Ta₂NbRu₆Pt₃ in C2/m, no. 12, at 6 GPa by r2SCAN → distance from niobium to the furthest atom in its first coordination sphere 2.757 angstrom, volumetric change -1.902 %
HgSnF₆ in R-3, no. 148 by r2SCAN (remark: without LO-TO splitting) → ω_max(Γ) 589 cm⁻¹
SnGeO₄ in Cmmm, no. 65 by HSE06 → calculated direct band gap 3.054 eV
Pb₂Hg₂Zn₃Te₇ in R3m, no. 160 by LDA → electron band mass 0.14 m_0